Simulation summary

CaZnGa6 (space group P4/mmm, No. 123) by DFT (r2SCAN) -> volume-specific absorption cross-section σ_abs/V of a small sphere in H₂O (400–700 nm) 10 μm²/μm³, volume-specific absorption cross-section σ_abs/V of a small sphere in H₂O (700–1350 nm) 3.5 μm²/μm³
Hf6TiIn (space group P4/mmm, No. 123) by DFT (r2SCAN) -> volume-specific absorption cross-section σ_abs/V of a small sphere in H₂O (400–700 nm) 17 μm²/μm³, volume-specific absorption cross-section σ_abs/V of a small sphere in H₂O (700–1350 nm) 4.1 μm²/μm³
BaMg7Ag5 (space group Imm2, No. 44) by DFT (r2SCAN) -> volume-specific absorption cross-section σ_abs/V of a small sphere in H₂O (400–700 nm) 25 μm²/μm³, volume-specific absorption cross-section σ_abs/V of a small sphere in H₂O (700–1350 nm) 2.1 μm²/μm³
La2In2Ga (space group C2/m, No. 12) by DFT (r2SCAN) -> volume-specific absorption cross-section σ_abs/V of a small sphere in H₂O (400–700 nm) 17 μm²/μm³, volume-specific absorption cross-section σ_abs/V of a small sphere in H₂O (700–1350 nm) 5.9 μm²/μm³